Pu2S4Sr (space group #63) by r2SCAN+rVV10 => enthalpy of formation -2.20 eV/atom
K3CrBr6 (space group P21/c) by r2SCAN+U+rVV10 shifted to the HSE06 gap => long-wavelength refractive index 1.80, high-frequency dielectric constant 3.24, refractive index at a wavelength of 589 nm 1.86, static electronic birefringence 0.007, birefringence Δn at 589 nm 0.009, Abbe number (ν_d) 16